DFT results

La1 N1 O2 Si1 (space group #15) by r2SCAN -> computed bandgap 4.22 eV
Be6 Cu1 S14 Tl1 Zn6 (space group #146) by r2SCANh -> computed bandgap 1.79 eV
Ca3 Cd2 O5 (space group #166) by HSE06 -> computed bandgap 3.71 eV
Ba3 O12 Pb1 Sn4 (space group #99) by DD-RSH-CAM with spin-orbit coupling -> computed bandgap 3.63 eV
Bi3 Li3 O12 Te2 (space group #230) by HSE06 -> computed bandgap 4.46 eV
C3 V1 W2 (space group #194) by r2SCAN -> computed bandgap 0.00 eV
Sc3TiRh4BiTe3 (space group P-43m) by HSE06 -> computed bandgap 1.13 eV
O32 Po1 Sn7 Sr16 (space group #10) by r2SCANh -> computed bandgap 3.22 eV
Cu3TaSe2S2 (space group Cmm2) by DD-r2SCANH with spin-orbit coupling -> computed bandgap 2.85 eV
Ge1 O6 Sn2 (space group #136) by HSE06 -> computed bandgap 2.98 eV
Cu1 Mo1 O4 (space group #15) by r2SCAN+U -> computed bandgap 1.51 eV
Al3 Fe1 (space group #136) by HSE06 -> computed bandgap 0.65 eV
Al1 Cu8 Fe3 Ni4 S16 (space group #81) by HSE06 -> computed bandgap 0.00 eV
Cr1 Cu1 O4 (space group #62) by HSE06 -> computed bandgap 2.87 eV
NaCa6GdF16 (space group P-6m2) by r2SCAN0 -> computed bandgap 9.65 eV
Mg2 Se1 Te1 (space group #187) by HSE06 -> computed bandgap 1.88 eV